DFT results

With rev-vdW-DF2, we obtain for Ir(C2H4)2(acac) adsorbed on Ir(211) precovered with 1.6 acac per nm² (1.82 nm² cell, acac: acetylacetonate) (remark: this method missed its lab check on clean surfaces; the layer has a lower arrangement that the search missed; the search may have missed a lower arrangement of the layer) an adsorption energy, with more negative values meaning stronger binding of -2.32 eV.